the gas-phase ion-pair formation e⁻ + TeH(hmds) → TeH⁻ + hmds⁺ (rearranged) + e⁻ (hmds: bis(trimethylsilyl)amido) was studied in ωB97M-V//ωB97X-D3(BJ) (remark: not checked against measurements), where its thermochemical reaction threshold ΔE(0 K) equals 5.87 eV.
Within CCSD(T)//ωB97X-D3(BJ), the gas-phase dissociative electron attachment e⁻ + GeEtCl3 → GeEtCl2⁻ + Cl (remark: not checked against measurements) is found to have a thermochemical reaction threshold ΔE(0 K) of 1.18 eV.
Within r2SCAN-D4//ωB97X-D3(BJ), the gas-phase ion-pair formation e⁻ + MnCp(CO)(SMe2) → Mn(CO)(SMe2)⁺ + Cp⁻ + e⁻ (remark: not checked against measurements) is found to have a thermochemical reaction threshold ΔE(0 K) of 7.63 eV.
Within r2SCAN-D4//ωB97X-D3(BJ), the gas-phase dissociative ionization e⁻ + TeMe(NEt2) → TeMe⁺ + NEt2 + 2 e⁻ (remark: not checked against measurements) is found to have a thermochemical reaction threshold ΔE(0 K) of 9.74 eV.